Computed values

crystal & case & method & remark & activation free energy at 80 °C (largest rise from the reactants or any earlier minimum) [kJ mol⁻¹] & lg(k/s⁻¹) per bond from Eyring theory at 80 °C and c(etchant) = 1 mol/L \\
\hline
HF-induced splitting of Si(OH)$_3$-OSiH$_3$ (SiO$_2$ model cluster) at its Si–O bond under aqueous conditions & 1 M etchant, 3 more waters treated explicitly, associative channel & ωB97M-V/SMD//B3LYP-D4 & this method missed its lab check; the change with temperature is unreliable & 67.8 & 2.8 \\